Calculated properties

hexagonal La2O3 [P-3m1], Y on La's site next to interstitial H, charge +1, atom: O with 1 H at 0.98 Å, 5 La at 2.71 to 2.93 Å, 1 O at 2.87 Å and 1 Y at 3.09 Å, 1.0 Å from the defect by DFT (r2SCAN) → Bader charge of O (ground state) -1.40 e, change in the Bader charge of O (from the perfect crystal) 0.04 e
m-zirconium dioxide, Al_Zr–Ta_Zr complex, charge 0 by DFT (r2SCAN) → Bader charge of O (one atom 3.8 Å from the defect's centre) -1.33 e, Bader charge of Zr (one atom 4.3 Å from the defect's centre) 2.66 e
magnesia, Pt_Mg, charge -2 by DFT (r2SCAN) → Bader charge of O (mean over 2 atoms 2.0 Å from the defect's centre) -1.45 e, Bader charge of Mg (one atom 2.3 Å from the defect's centre) 1.62 e, Bader charge of O (mean over 2 atoms 2.6 Å from the defect's centre) -1.61 e, Bader charge of Mg (mean over 4 atoms 2.6 Å from the defect's centre) 1.67 e, Bader charge of O (mean over 2 atoms 3.0 Å from the defect's centre) -1.64 e, Bader charge of O (mean over 2 atoms 3.1 Å from the defect's centre) -1.67 e
0.25 ML O(fcc)/Ir(111)-(2×2), surface O atom (bonded to Ir, and to Nb of the adsorbate; 0.9 Å above the adsorbate-free surface's top heavy atom) beside reacted NbCl5 (split into Cl4Nb (on Ir and O) and Cl (on Ir)), coverage 0.98 per nm² by r²SCAN on r²SCAN+rVV10 geometries (remark: other products may be lower) → Bader charge of O (ground state) -0.87 e, Bader charge of O (with the core hole, counting its charge) -0.62 e
pristine Pd(111), O atom (bonded to Mo, and to Pd of the surface) of intact adsorbed MoO2Cl2, coverage 0.95 per nm² by r²SCAN on r²SCAN+rVV10 geometries (remark: at best metastable, as a reacted form is lower) → Bader charge of O (ground state) -0.81 e, Bader charge of O (with the core hole, counting its charge) -0.61 e, adsorbate's gain of Bader electrons with the core hole (which overstates the charge transfer) 0.86
one oxygen atom introduced into the amorphous Ru72B28 structure, in one cell, at the most stable site, with nearby atoms Ru 2.02, Ru 2.06, Ru 2.08, Ru 2.24 Å away by DFT (r2SCAN) (remark: a most stable site has a host atom moved to another place, and a lower one may have been missed; a learned potential made the glass) → Bader charge of O -0.94 e, rough partial volume of O 7.4 Å³, largest displacement of a host atom (one of B) 2.78 Å
bare monoclinic HfO2(001), surface O atom (bonded to 2 Hf, and to Hf of the adsorbate; 0.1 Å above the adsorbate-free surface's top heavy atom) beside intact adsorbed HfCl4, coverage 0.95 per nm² by r²SCAN on r²SCAN+rVV10 geometries (remark: the surface is metastable, as it has a lower form; partly dissociated, with a bond stretched by over 18%; a bond of the surface opens) → Bader charge of O (ground state) -1.29 e, Bader charge of O (with the core hole, counting its charge) -0.79 e
ordered Hf0.5Zr0.5O2 [Pc], Sc_Hf–Y_Hf complex, polar orthorhombic phase, Hf and Zr in alternate (001) planes, charge 0, atom: O with 2 Zr at 2.07 to 2.20 Å, 1 Sc at 2.09 Å and 1 Y at 2.30 Å, 2.1 Å from the defect by DFT (r2SCAN) → Bader charge of O (ground state) -1.35 e, change in the Bader charge of O (from the perfect crystal) -0.01 e
(101) surface of α-cristobalite SiO2 with a single-silanol density of 4.9 nm⁻², surface O atom (bonded to 2 Si, and to Sr of the adsorbate; 1.8 Å below the adsorbate-free surface's top heavy atom) beside reacted Sr(C5Me5)2 (split into C10H15Sr (on O) and C10H16 (with H from the slab, with no bond to the surface)), coverage 0.61 per nm² by r²SCAN on r²SCAN+rVV10 geometries (remark: other products may be lower) → Bader charge of O (ground state) -1.63 e, Bader charge of O (with the core hole, counting its charge) -0.91 e
(10-10) surface of β-Si3N4 with NH2 and NH coverages of 4.5 and 4.5 nm⁻², O atom (in O2; bonded to O; accepting an H bond from N) of reacted O3 (split into H2NO (with NH2 from the slab, with no bond to the surface) and O2 (on Si)), coverage 0.76 per nm² by r²SCAN on r²SCAN+rVV10 geometries (remark: other products may be lower) → Bader charge of O (ground state) -0.23 e
Ru(0001)-(2×2) with 0.25 ML of O in hcp sites, O atom (bonded to C, and to Ru of the surface; accepting an H bond from O) of intact adsorbed 2,2,6,6-tetramethyl-3,5-heptanedione (enol), coverage 0.57 per nm² by r²SCAN on r²SCAN+rVV10 geometries → Bader charge of O (ground state) -1.19 e, Bader charge of O (with the core hole, counting its charge) -0.75 e, adsorbate's gain of Bader electrons with the core hole (which overstates the charge transfer) 0.65
cubic yttria, Ca_Y–Zr_Y complex, charge 0, on the Y site with 6 O at 2.28 Å and the Y site with 6 O at 2.25 to 2.33 Å by DFT (r2SCAN) → Bader charge of O (one atom 3.8 Å from the defect's centre) -1.44 e, Bader charge of O (mean over 2 atoms 3.9 Å from the defect's centre) -1.46 e, Bader charge of Y (mean over 2 atoms 4.6 Å from the defect's centre) 2.20 e, Bader charge of Y (one atom 5.2 Å from the defect's centre) 2.20 e
hydroxylated alpha-phase Al2O3 (0001) with 15.3 × 10¹⁴ bridging OH groups per cm², surface O atom (bonded to H and 2 Al, and to Al of the adsorbate; donating 2 H bonds to O; level with the adsorbate-free surface's top heavy atom) beside the adsorbed product of the step O-AlMe(OiPr)* + H2O2 → O-Al(OMe)(OiPr)* + H2O (earlier: AlMe2(OiPr) monomer binds at O-H and loses Me as CH4), coverage 0.73 per nm² by r²SCAN on r²SCAN+rVV10 geometries (remark: the product may have lower forms) → Bader charge of O (ground state) -1.54 e, Bader charge of O (with the core hole, counting its charge) -1.10 e
hydroxylated anatase TiO2(001) surface (4.7 terminal OH/nm²), surface O atom (bonded to 2 Ti; 1.4 Å below the adsorbate-free surface's top heavy atom) beside intact adsorbed butanal, coverage 0.78 per nm² by r²SCAN on r²SCAN+rVV10 geometries (remark: the real surface's full reconstruction is left out; at best metastable, as a reacted form is lower; a bond of the surface opens) → Bader charge of O (ground state) -1.04 e, Bader charge of O (with the core hole, counting its charge) -0.67 e
Si(100)-(2×1) slab with one OH at the same end of every dimer in a row and one H at the opposite end, surface O atom (bonded to H and Si, and to Ga of the adsorbate; 0.1 Å below the adsorbate-free surface's top heavy atom) beside the adsorbed product of the step O-H* + GaMe3 → O-GaMe2* + CH4, coverage 0.85 per nm² by r²SCAN on r²SCAN+rVV10 geometries (remark: the surface is metastable, as it has a lower form; the product may have lower forms) → Bader charge of O (ground state) -1.47 e, Bader charge of O (with the core hole, counting its charge) -0.90 e
pristine Mo(110), O atom (bonded to C and Hf) of intact adsorbed Hf(OtBu)4, coverage 0.65 per nm² by r²SCAN on r²SCAN+rVV10 geometries → Bader charge of O (ground state) -1.23 e, Bader charge of O (with the core hole, counting its charge) -0.73 e, adsorbate's gain of Bader electrons with the core hole (which overstates the charge transfer) 0.70
Ge(111), with one H on each top Ge atom, O atom (in ClMoO2; bonded to Mo; one of 2 alike) of the adsorbed product of the step Ge-H* + MoO2Cl2 → Ge-MoO2Cl* + HCl, coverage 0.80 per nm² by r²SCAN on r²SCAN+rVV10 geometries (remark: the product may have lower forms) → Bader charge of O (ground state) -0.80 e
a-InGaZnO4 (6.9 OH/nm²), O atom (in Cl2HOTi; bonded to H and Ti, and to Ga of the surface) of the adsorbed product of the step O-TiCl3* + H2O → O-TiCl2(OH)* + HCl (earlier: TiCl4 binds at O-H and loses Cl as HCl), coverage 0.86 per nm² by r²SCAN on r²SCAN+rVV10 geometries (remark: one small patch, and a learned potential made the glass; the surface is metastable, as it has a lower form; the product may have lower forms) → Bader charge of O (ground state) -1.27 e, Bader charge of O (with the core hole, counting its charge) -0.78 e, adsorbate's gain of Bader electrons with the core hole (which overstates the charge transfer) 0.25
hydroxylated wurtzite ZnO(0001), with 5.6 bridging OH per nm², surface O atom (bonded to H and Zn, and to Ti of the adsorbate; 0.7 Å above the adsorbate-free surface's top heavy atom) beside the adsorbed product of the step O-H* + Ti(OiPr)4 → O-Ti(OiPr)3* + iPrOH, coverage 0.92 per nm² by r²SCAN on r²SCAN+rVV10 geometries (remark: the slab has an unscreened polarization field; the product may have lower forms) → Bader charge of O (ground state) -1.30 e, Bader charge of O (with the core hole, counting its charge) -0.81 e
bixbyite In2O3 exposing an adsorbate-free (111) plane, surface O atom (bonded to Mo of the adsorbate; 3.4 Å above the adsorbate-free surface's top heavy atom) beside reacted MoF6 (split into F5MoO (with O from the slab, on In) and F (on In)), coverage 0.56 per nm² by r²SCAN on r²SCAN+rVV10 geometries (remark: other products may be lower; less sure, as electrons probably drifted into a level that the hole pulls down) → Bader charge of O (with the core hole, counting its charge) -0.47 e
β-gallium(III) oxide, Be_Ga–Li_i complex, charge 0, on the Ga site with 4 O at 1.84 to 1.87 Å, atom: O with 1 Be at 1.59 Å, 1 Li at 1.79 Å and 2 Ga at 1.97 Å, 1.6 Å from the defect by DFT (r2SCAN) → Bader charge of O (ground state) -1.48 e, change in the Bader charge of O (from the perfect crystal) -0.18 e
one oxygen atom introduced into the amorphous Cu50Zr50 structure, in one cell, at the most stable site, with nearby atoms Zr 2.26, Zr 2.26, Zr 2.30, Zr 2.34, Zr 2.37, Zr 2.40 Å away by DFT (r2SCAN) (remark: a most stable site has a host atom moved to another place, and a lower one may have been missed; a learned potential made the glass) → Bader charge of O -1.48 e, rough partial volume of O -1.2 Å³, change in the cell's magnetic moment on adding O -1.44 μB, largest displacement of a host atom (one of Cu) 2.41 Å
α-quartz GeO2 [P3121], P on Ge's site next to a vacancy of Ge, charge -1 by DFT (r2SCAN) → Bader charge of O (one atom 1.3 Å from the defect's centre) -0.57 e, Bader charge of O (one atom 1.6 Å from the defect's centre) -1.48 e, Bader charge of O (one atom 2.3 Å from the defect's centre) -0.62 e, Bader charge of O (one atom 2.7 Å from the defect's centre) -1.23 e, Bader charge of Ge (one atom 2.9 Å from the defect's centre) 2.49 e, Bader charge of O (one atom 3.1 Å from the defect's centre) -1.26 e
amorphous HfO2 layer between (111)-oriented TiN electrodes with an additional 5.2 oxygen atoms per square nanometre, O atom (bonded to 4 Hf at 2.12 to 2.25 Å; 4.2 Å into the amorphous HfO2 from the electrode's outer plane) in a stack by DFT (r2SCAN) (remark: one small model of the interface; the stack has a lower, rebuilt form) → Bader charge of O (ground state) -1.40 e
AlN(0001) slab with a mixed top termination of 75% Al–OH and 25% Al–H2O, O atom (bonded to Mo; accepting 2 H bonds from O; one of 2 alike) of intact adsorbed MoO2Cl2, coverage 1.00 per nm² by r²SCAN on r²SCAN+rVV10 geometries (remark: the slab has an unscreened polarization field; the surface is metastable, as it has a lower form) → Bader charge of O (ground state) -0.88 e